Q: What does PBEsol give for LiAg6Al in P4/mmm?
A: The E_form is -0.13 eV atom⁻¹.

Task: estimate the r²SCAN result for NiCo3Si8 in Cmmm.
Answer: E_form -0.43 eV atom⁻¹

Task: estimate the MACE-MPA-0 (machine-learned potential) result for Co5Ni6Al in Immm.
Answer: E_form -0.10 eV atom⁻¹

Task: estimate the BEEF-vdW result for Ti5NbIr6 in Immm.
Answer: E_form -0.83 eV atom⁻¹

Q: What does r²SCAN give for TiAgNiGa in F-43m?
A: The E_form is -0.21 eV atom⁻¹.

Q: What does HSE06 give for Pb2HfNbO6 in Fm-3m (remark: doubtful: it includes the strain energy of another functional's geometry)?
A: The E_form is -2.21 eV atom⁻¹.

Task: estimate the r2SCAN+rVV10 result for Cd3Sn2SeTe4 in R3m (remark: doubtful: it includes the strain energy of another functional's geometry).
Answer: E_form -0.39 eV atom⁻¹

Q: What does SevenNet-l3i5 (machine-learned potential) give for RuNi4Al5 in P4/mmm?
A: The E_form is -0.69 eV atom⁻¹.